Calculated properties

## Co6Al5Ga3 (space group Pm)
r2SCAN results
average nearest-neighbor distance around Ga (CN = 11): 2.613 Å
average nearest-neighbor distance around Al (CN = 11): 2.597 Å